LC-ωPBE-D3(BJ)/SMD//B3LYP-D4 gives HF-mediated Si–O bond scission in the SiO2 model cluster Si(OH)F2-OSiH3 in water (associative attack at 1 molar etchant, with 2 more water molecules included explicitly) (remark: this method missed its lab check; the change with temperature is unreliable) a log10 of the Eyring rate per bond in s⁻¹ (80 °C, 1 mol/L of etchant) of 5.3.

LC-ωPBE-D3(BJ)/SMD//B3LYP-D4 predicts that the aqueous oxidation of the Ge-H bond of Ge(GeH3)3-H (a cluster model of germanium) by H2O2 with NH3 (3 further explicit waters, etchant at 1 mol/L, its parts already together, one-step oxidation) (remark: this method missed its lab check; the change with temperature is unreliable; ωB97M-V's barriers for Ge and SiGe are far above those from measured etch rates) has a log10 of the Eyring rate per bond in s⁻¹ (80 °C, 1 mol/L of preassociated etchant) of -13.1.

ωB97M-V/C-PCM//B3LYP-D4 gives the aqueous cleavage of the Si-Si bond of SiH3-SiH3 (a cluster model of silicon) by F⁻ (1 further explicit water, etchant at 1 mol/L, associative path) (remark: this method missed its lab check; the change with temperature is unreliable; rough, as its top isn't a saddle; with so few waters the barrier may be far off) a log10 of the Eyring rate per bond in s⁻¹ (80 °C, 1 mol/L of etchant) of 5.6.

ωB97M-V/C-PCM//B3LYP-D4 predicts that HF-mediated Si–N bond scission in the SiCN model cluster SiF3-NHSi(CH3)3 in water (associative attack at 1 molar etchant, with 3 more water molecules included explicitly) (remark: this method missed its lab check; the change with temperature is unreliable; ωB97M-V's Si-N barriers are far below those from measured etch rates) has a log10 of the Eyring rate per bond in s⁻¹ (80 °C, 1 mol/L of etchant) of 1.5.

LC-ωPBE-D3(BJ)/SMD//B3LYP-D4 gives Nb–O bond cleavage in NbO(OH)2-ONbO(OH)2 (a cluster model of Nb2O5) by F⁻ in aqueous solution (plus 3 explicit H2O, etchant conc. 1 M, route beginning with attachment of the incoming group to the metal) (remark: this method missed its lab check; the change with temperature is unreliable; rough, as its top isn't a saddle; the metal has fewer neighbors than in many solids, so may react far more easily than its film; the metal may hold too few waters; ωB97M-V's barriers on metals are below measured ones; forms with a further bridge, which can be much lower, were left out) a log10 of the Eyring rate per bond in s⁻¹ (80 °C, 1 mol/L of etchant) of 6.8.

PBE0-D3(BJ)/SMD//B3LYP-D4 gives the wet-chemical oxidation of the Ge-H bond of GeH3-H by H2O2 with added NH3 in aqueous solution (one-step oxidation by 1 molar preassociated etchant with 3 added explicit waters) (remark: this method missed its lab check; the change with temperature is unreliable; B3LYP-D4 and ωB97M-V disagree, so the saddle may be misplaced; ωB97M-V's barriers for Ge and SiGe are far above those from measured etch rates) a log10 of the Eyring rate per bond in s⁻¹ (80 °C, 1 mol/L of preassociated etchant) of -8.2.

r²SCAN-D4/SMD//B3LYP-D4 predicts that hydrolytic cleavage of the silicon–oxygen bond of the SiO2 model compound Si(OSiH3)(OH)2-OSiH3 by H2O in an aqueous medium (+4 explicit H2O, pure H2O, associative) (remark: this method missed its lab check; the change with temperature is unreliable) has a log10 of the Eyring rate per bond in s⁻¹ (80 °C, in pure water) of 1.3 and a log10 of the Eyring rate per bond in s⁻¹ (160 °C, in pure water) of 1.3.

ωB97M-V/C-PCM//B3LYP-D4 gives the aqueous oxidation of the Si-H bond of Si(SiH3)(OH)2-H (a cluster model of silicon) by H2O2 with NH3 (nonconcerted oxidation, 3 additional explicit H₂O, 1 M preformed etchant complex) (remark: this method missed its lab check; the change with temperature is unreliable) a log10 of the Eyring rate per bond in s⁻¹ (80 °C, 1 mol/L of preassociated etchant) of -0.5.

r²SCAN-D4/SMD//B3LYP-D4 gives NH3-assisted hydrolysis of the Si–N bond in the silicon oxynitride cluster model Si(OSiH3)(NH2)2-NHSiH3 in aqueous solution (associative attack at 1 molar etchant, with 3 more water molecules included explicitly) (remark: this method missed its lab check; the change with temperature is unreliable; probably overstates the barrier, as another protonated group would leave first; ωB97M-V's Si-N barriers are far below those from measured etch rates) a log10 of the Eyring rate per bond in s⁻¹ (80 °C, 1 mol/L of etchant) of 4.3.

LC-ωPBE-D3(BJ)/SMD//B3LYP-D4 gives the aqueous oxidation of the Si-Si bond of SiF3-Si(SiH3)(GeH3)2 (a cluster model of SiGe) by peracetic acid (3 further explicit waters, etchant at 1 mol/L, multistep oxidation) (remark: this method missed its lab check; the change with temperature is unreliable) a log10 of the Eyring rate per bond in s⁻¹ (80 °C, 1 mol/L of etchant) of 2.8.

LC-ωPBE-D3(BJ)/SMD//B3LYP-D4 predicts that H3O⁺-assisted hydrolysis of the Hf–N bond of HfF3-NHHf(OH)3 (a model cluster for the oxidized hafnium nitride surface) in water (3 additional explicit water molecules, 1 M etchant, hydrolysis) (remark: this method missed its lab check; the change with temperature is unreliable; the metal has fewer neighbors than in many solids, so may react far more easily than its film; the metal may hold too few waters; ωB97M-V's barriers on metals are below measured ones; forms with a further bridge, which can be much lower, were left out) has a log10 of the Eyring rate per bond in s⁻¹ (80 °C, 1 mol/L of etchant) of 1.5 and a log10 of the Eyring rate per bond in s⁻¹ (160 °C, 1 mol/L of etchant) of 3.6.

ωB97M-V/C-PCM//B3LYP-D4 gives hydrolytic cleavage of the Si-O linkage of Si(CH2NH2)(OH)2-OSiH3 by water, assisted by H3PO4(aq) (cluster model, low-k film or silane monolayer) (associative attack at 1 molar etchant, with 3 more water molecules included explicitly) (remark: this method missed its lab check; the change with temperature is unreliable) a log10 of the Eyring rate per bond in s⁻¹ (160 °C, 1 mol/L of etchant) of 5.6.

LC-ωPBE-D3(BJ)/SMD//B3LYP-D4 predicts that Hf–O bond cleavage by H3PO4 in the hafnium silicate cluster model Hf(OSiH3)2(OH)-OSiH3 in aqueous solution (plus 3 explicit H2O, etchant conc. 1 M, route beginning with attachment of the incoming group to the metal) (remark: this method missed its lab check; the change with temperature is unreliable; the metal has fewer neighbors than in many solids, so may react far more easily than its film; the metal may hold too few waters; ωB97M-V's barriers on metals are below measured ones; forms with a further bridge, which can be much lower, were left out) has a log10 of the Eyring rate per bond in s⁻¹ (80 °C, 1 mol/L of etchant) of 4.0 and a log10 of the Eyring rate per bond in s⁻¹ (160 °C, 1 mol/L of etchant) of 5.6.

LC-ωPBE-D3(BJ)/SMD//B3LYP-D4 gives Si–Ge bond cleavage in Si(GeH3)(OH)2-GeH3 (a cluster model of SiGe) by F⁻ in aqueous solution (1 further explicit water, etchant at 1 mol/L, associative path) (remark: this method missed its lab check; the change with temperature is unreliable; with so few waters the barrier may be far off; ωB97M-V's barriers for Ge and SiGe are far above those from measured etch rates) a log10 of the Eyring rate per bond in s⁻¹ (80 °C, 1 mol/L of etchant) of 9.4.

r²SCAN-D4/SMD//B3LYP-D4 gives the aqueous cleavage of the Si-O bond of Si-OH at a corner of the cage Si4O6, whose other corners bear H (a cluster model of SiO2) by HF2⁻ (associative attack at 1 molar etchant, with 3 more water molecules included explicitly) (remark: this method missed its lab check; the change with temperature is unreliable) a log10 of the Eyring rate per bond in s⁻¹ (80 °C, 1 mol/L of etchant) of 7.2.

PBE0-D3(BJ)/SMD//B3LYP-D4 predicts that the reaction Si(OH)3-OAl(OH)2(H2O) + H2O (aqueous Si–O cleavage, Al silicate cluster model) (+3 explicit H2O, pure H2O, associative) (remark: this method missed its lab check; the change with temperature is unreliable; the metal has fewer neighbors than in many solids, so may react far more easily than its film; the metal may hold too few waters; forms with a further bridge, which can be much lower, were left out) has a log10 of the Eyring rate per bond in s⁻¹ (80 °C, in pure water) of 0.9 and a log10 of the Eyring rate per bond in s⁻¹ (160 °C, in pure water) of 3.0.

PBE0-D3(BJ)/SMD//B3LYP-D4 gives the aqueous cleavage of the Sn-O bond of Sn(OH)3-OIn(OH)2(H2O) (a cluster model of an oxide of In, Ga, Zn or Sn, such as IGZO or ITO) by H2O2 (keeping its O-O bond) (plus 3 explicit H2O, etchant conc. 1 M, route beginning with attachment of the incoming group to the metal) (remark: this method missed its lab check; the change with temperature is unreliable; the metal has fewer neighbors than in many solids, so may react far more easily than its film; the metal may hold too few waters; ωB97M-V's barriers on metals are below measured ones; forms with a further bridge, which can be much lower, were left out) a log10 of the Eyring rate per bond in s⁻¹ (80 °C, 1 mol/L of etchant) of 6.7.

ωB97M-V/SMD//B3LYP-D4 gives the aqueous oxidation of the Ge-Ge bond of GeH3-GeH3 (a cluster model of germanium) by H2O2 (oxidation in a single elementary step, 1 molar etchant, 3 more waters included explicitly) (remark: this method missed its lab check; ωB97M-V's barriers for Ge and SiGe are far above those from measured etch rates) a log10 of the Eyring rate per bond in s⁻¹ (25 °C, 1 mol/L of etchant) of -17.3 and a log10 of the second-order Eyring rate constant per bond in L mol⁻¹ s⁻¹ (25 °C, dilute limit) of -17.3.

PBE0-D3(BJ)/SMD//B3LYP-D4 predicts that the Si-H bond cleavage of cluster SiH(GeH3)2-H (SiGe model) by OH⁻(aq) with N(CH3)4⁺(aq) (with 3 extra water molecules treated explicitly, 1 mol L⁻¹ preassembled etchant, via an associative pathway) (remark: this method missed its lab check; the change with temperature is unreliable; rough, as its top isn't a saddle) has a log10 of the Eyring rate per bond in s⁻¹ (80 °C, 1 mol/L of preassociated etchant) of 1.5.

LC-ωPBE-D3(BJ)/SMD//B3LYP-D4 gives the aqueous cleavage of the Si-O bond of Si-OH at a bridgehead of the cage Si(OSiH2O)3SiH (a cluster model of SiO2) by water (helped by H3PO4) (associative attack at 1 molar etchant, with 3 more water molecules included explicitly) (remark: this method missed its lab check; the change with temperature is unreliable) a log10 of the Eyring rate per bond in s⁻¹ (80 °C, 1 mol/L of etchant) of 0.2 and a log10 of the Eyring rate per bond in s⁻¹ (160 °C, 1 mol/L of etchant) of 0.3.

LC-ωPBE-D3(BJ)/SMD//B3LYP-D4 gives the aqueous PAA oxidation of the Si-C bond of Si(OH)F2-CH2SiH3, cluster model of SiC or SiCO (multistep oxidation in 1 M etchant with 3 extra explicit solvent waters) (remark: this method missed its lab check; the change with temperature is unreliable) a log10 of the Eyring rate per bond in s⁻¹ (80 °C, 1 mol/L of etchant) of -10.5.

r²SCAN-D4/SMD//B3LYP-D4 predicts that the aqueous cleavage of the In-O bond of In(OH)2(H2O)-OZn(OH)(H2O)2 (a cluster model of an oxide of In, Ga, Zn or Sn, such as IGZO or ITO) by acid hydrolysis with H3O⁺ (3 additional explicit water molecules, 1 M etchant, hydrolysis) (remark: this method missed its lab check; the change with temperature is unreliable; the metal has fewer neighbors than in many solids, so may react far more easily than its film; the metal may hold too few waters; ωB97M-V's barriers on metals are below measured ones; forms with a further bridge, which can be much lower, were left out) has a log10 of the Eyring rate per bond in s⁻¹ (80 °C, 1 mol/L of etchant) of 8.1 and a log10 of the Eyring rate per bond in s⁻¹ (160 °C, 1 mol/L of etchant) of 8.7.

r²SCAN-D4/SMD//B3LYP-D4 gives the aqueous cleavage of the Si-N bond of Si(SiH3)3-NHSiH3 (a cluster model of silicon-rich nitride) by water (helped by H3PO4) (direct mechanism with no adduct intermediate, 3 additional explicit waters, etchant concentration 1 mol/L) (remark: this method missed its lab check; the change with temperature is unreliable; ωB97M-V's Si-N barriers are far below those from measured etch rates) a log10 of the Eyring rate per bond in s⁻¹ (80 °C, 1 mol/L of etchant) of 4.8 and a log10 of the Eyring rate per bond in s⁻¹ (160 °C, 1 mol/L of etchant) of 4.4.

r²SCAN-D4/SMD//B3LYP-D4 predicts that the wet-etch step in which HF and H3O⁺ in water jointly break the Sc-N bond of the ScN cluster model Sc(OH)2(H2O)-NHSc(OH)2(H2O) (with 3 extra waters treated explicitly, 1 mol L⁻¹ preassembled etchant, metal first coordinates the incoming group) (remark: this method missed its lab check; the change with temperature is unreliable; the metal has fewer neighbors than in many solids, so may react far more easily than its film; the metal may hold too few waters; ωB97M-V's barriers on metals are below measured ones; forms with a further bridge, which can be much lower, were left out) has a log10 of the Eyring rate per bond in s⁻¹ (80 °C, 1 mol/L of preassociated etchant) of 7.0.

LC-ωPBE-D3(BJ)/SMD//B3LYP-D4 gives Si–O bond rupture by aqueous H2PO4⁻ attack on borosilicate glass modeled as the Si(OH)3–OB(OH)3⁻ cluster (associative attack at 1 molar etchant, with 3 more water molecules included explicitly) (remark: this method missed its lab check; the change with temperature is unreliable; continuum solvation is poor at so high a charge) a log10 of the Eyring rate per bond in s⁻¹ (80 °C, 1 mol/L of etchant) of 4.4 and a log10 of the Eyring rate per bond in s⁻¹ (160 °C, 1 mol/L of etchant) of 3.9.

r²SCAN-D4/SMD//B3LYP-D4 gives Al(OH)F(H2O)–NHAl(OH)2(H2O) + H3O⁺(aq) (Al–N acid hydrolysis, AlN cluster model) (3 additional explicit water molecules, 1 M etchant, hydrolysis) (remark: this method missed its lab check; the change with temperature is unreliable; the metal has fewer neighbors than in many solids, so may react far more easily than its film; the metal may hold too few waters; ωB97M-V's barriers on metals are below measured ones; forms with a further bridge, which can be much lower, were left out) a log10 of the Eyring rate per bond in s⁻¹ (80 °C, 1 mol/L of etchant) of 2.9 and a log10 of the Eyring rate per bond in s⁻¹ (160 °C, 1 mol/L of etchant) of 4.7.

ωB97M-V/C-PCM//B3LYP-D4 predicts that the aqueous cleavage of the Sn-N bond of SnF3-NHSn(OH)3 (a cluster model of the oxidised surface of a nitride of Sn) by water (3 further explicit waters, in pure water, hydrolysis) (remark: this method missed its lab check; the change with temperature is unreliable; the metal has fewer neighbors than in many solids, so may react far more easily than its film; the metal may hold too few waters; ωB97M-V's barriers on metals are below measured ones; forms with a further bridge, which can be much lower, were left out) has a log10 of the Eyring rate per bond in s⁻¹ (80 °C, in pure water) of 0.1 and a log10 of the Eyring rate per bond in s⁻¹ (160 °C, in pure water) of 2.5.

r²SCAN-D4/SMD//B3LYP-D4 gives Ga silicate Ga-O scission by H2O2(aq) (cluster model Ga(OH)2(H2O)-OSi(OH)3, no O-O scission) (plus 3 explicit H2O, etchant conc. 1 M, route beginning with attachment of the incoming group to the metal) (remark: this method missed its lab check; the change with temperature is unreliable; the metal has fewer neighbors than in many solids, so may react far more easily than its film; the metal may hold too few waters; ωB97M-V's barriers on metals are below measured ones; forms with a further bridge, which can be much lower, were left out) a log10 of the Eyring rate per bond in s⁻¹ (80 °C, 1 mol/L of etchant) of 6.0.

LC-ωPBE-D3(BJ)/SMD//B3LYP-D4 gives the aqueous cleavage of the Hf-N bond of HfF3-NH2 (a cluster model of the oxidised surface of a nitride of Hf) by OH⁻ (3 further explicit waters, etchant at 1 mol/L, hydrolysis) (remark: this method missed its lab check; the change with temperature is unreliable; the metal has fewer neighbors than in many solids, so may react far more easily than its film; the metal may hold too few waters; ωB97M-V's barriers on metals are below measured ones) a log10 of the Eyring rate per bond in s⁻¹ (80 °C, 1 mol/L of etchant) of 4.3.

LC-ωPBE-D3(BJ)/SMD//B3LYP-D4 predicts that the aqueous cleavage of the Ge-Ge bond of Ge(GeH3)(OH)2-GeH3 (a cluster model of germanium) by F⁻ (4 further explicit waters, etchant at 1 mol/L, associative path) (remark: this method missed its lab check; the change with temperature is unreliable; ωB97M-V's barriers for Ge and SiGe are far above those from measured etch rates) has a log10 of the Eyring rate per bond in s⁻¹ (80 °C, 1 mol/L of etchant) of -7.4.

r²SCAN-D4/SMD//B3LYP-D4 gives the aqueous cleavage of the Si-H bond of Si-H on the dimer of a nine-atom cage cut from Si(100) and capped with H (a cluster model of silicon) by HF2⁻ with NH4⁺ (3 further explicit waters, etchant at 1 mol/L, its parts already together, associative path) (remark: this method missed its lab check; the change with temperature is unreliable) a log10 of the Eyring rate per bond in s⁻¹ (80 °C, 1 mol/L of preassociated etchant) of -4.1.